| formula | case | functional | remark | log10 of the lowest-barrier jump rate of the surplus oxide ion, s⁻¹, charge state -2, T = 100 °C | log10 of the lowest-barrier jump rate of the surplus oxide ion, s⁻¹, charge state -2, T = 250 °C | log10 of the lowest-barrier jump rate of the surplus oxide ion, s⁻¹, charge state -2, T = 400 °C |
|---|---|---|---|---|---|---|
| interstitial O in amorphous InGaZnO4 (cooled at 3 K/ps) | mean over sites | HISS + transition-state theory with r2SCAN prefactors | a learned potential made the glass; not checked against measurements; it may sooner change its charge at some sites; a lower hop is often missed | 2.2 | 5.2 | 6.9 |